uncovered Cu(111) compared with a SiOCH surrogate, methylated amorphous SiO2 carrying 2.8 Si-bound CH3 and 1.4 OH per nm², initial uptake of RuO4 after the inhibitor (dimethylamino)trimethylsilane (100 Pa; a full layer wherever it stays), precursor at 10 Pa by transition-state theory on optB88-vdW//r2SCAN+rVV10 (no better than guessing on published processes) (remark: r2SCAN+rVV10 missed its lab check on sticking probabilities; first steps on ideal surfaces, not a film's selectivity; one patch of a glass that a learned potential made; the limits are for a further step that takes 1 s or no time; the slab may have a lower form; this approach missed its lab check on selectivity; uptake on Cu(111) may be too high; uptake on SiOCH is rough) -> lower bound on the orders of magnitude by which uptake is faster on Cu(111) than on SiOCH at 350 °C 9.2, upper end of the range of log10(rate on Cu(111) / rate on SiOCH) for uptake at 350 °C 11.9